## bare Ru(0001), dimethylbis(methylcyclopentadienyl)hafnium adsorbed on a full inhibitor layer of (dimethylamino)trimethylsilane (bound by SiMe3(NMe2) → SiC5H14N* + ½ H2; 1.9 per nm²), 1.57 nm² cell
r²SCAN+rVV10 results
minimum distance between hydrogen atoms of the molecule and hydrogen atoms of the inhibitors: 2.08 Å
z-position of the precursor Hf relative to the top heavy atom of the undisturbed layer: 2.8 Å
net Bader charge of the adsorbed molecule: 0.00 e